DFT results

Compound  Space group  Case  Method  Remark  Result
wurtzite GaP  P6₃mc, no. 186  +1% uniaxial deformation along [1-100]  GFN1-xTB (tight binding)  -  total energy per atom referenced to zero strain 0.719 meV atom⁻¹; uniaxial stress (tension positive) 1.036 GPa
Mo₂FeRbO₈  P-3m1, no. 164  -1.5% uniaxial deformation along [1-100]  PET-OMat-S (machine-learned potential)  doubtful: it relaxed to a cell whose proportions differ from the given one's by over 8%  total energy per atom referenced to zero strain -0.181 meV atom⁻¹; uniaxial stress (tension positive) 0.631 GPa
Cu₄SrAs₂  R-3m, no. 166  (0001) plane strained biaxially by -3%, remaining dimensions unchanged  MACE-MPA-0 (machine-learned potential)  -  total energy per atom referenced to zero strain 23.30 meV atom⁻¹; average in-plane stress (tensile positive) -7.887 GPa
ordered In₀.₅Al₀.₅P  P3m1, no. 156  +3% uniaxial deformation along [1-100]  SevenNet-l3i5 (machine-learned potential)  -  total energy per atom referenced to zero strain 6.322 meV atom⁻¹; uniaxial stress (tension positive) 2.950 GPa
BaPb2C2O6F2  R-3m  -0.75% biaxial strain in the (10-10) plane  rev-vdW-DF2  -  total energy per atom referenced to zero strain 0.624 meV atom⁻¹; average in-plane stress (tensile positive) -0.651 GPa
ordered Cd₀.₂Zn₀.₈S  P3m1, no. 156  (0001) plane strained biaxially by +2%, remaining dimensions unchanged  SevenNet-l3i5+D3(BJ) (machine-learned potential)  -  total energy per atom referenced to zero strain 7.838 meV atom⁻¹; average in-plane stress (tensile positive) 2.918 GPa
MoSeS  P-3m1, no. 164  (0001) plane strained biaxially by -1.6%  rev-vdW-DF2  -  total energy per atom referenced to zero strain 7.996 meV atom⁻¹; average in-plane stress (tensile positive) -4.122 GPa
Nb₂CaBaO₆  P4/mmm, no. 123  (001) plane strained biaxially by -3%, remaining dimensions unchanged  PET-OMat-S (machine-learned potential)  -  total energy per atom referenced to zero strain 35.28 meV atom⁻¹; average in-plane stress (tensile positive) -14.78 GPa
Ca₄GeN₄  P2₁/c, no. 14  (010) plane strained biaxially by +1.5%  PBEsol  -  total energy per atom referenced to zero strain 3.999 meV atom⁻¹; average in-plane stress (tensile positive) 2.765 GPa
Fe  Im-3m, no. 229  (001) plane strained biaxially by -1.6%  EAM (force field)  -  total energy per atom referenced to zero strain 4.036 meV atom⁻¹; average in-plane stress (tensile positive) -3.465 GPa
fluorite-type CoSi2  Fm-3m  +2% biaxial strain in the (001) plane, other dimensions held  PET-OMat-S (machine-learned potential)  -  total energy per atom referenced to zero strain 9.026 meV atom⁻¹; average in-plane stress (tensile positive) 4.997 GPa
Mg₁₄LiSbO₁₆  P4/mmm, no. 123  (110) plane strained biaxially by -0.75%  PET-OMAD-S (machine-learned potential)  -  total energy per atom referenced to zero strain 1.149 meV atom⁻¹; average in-plane stress (tensile positive) -2.527 GPa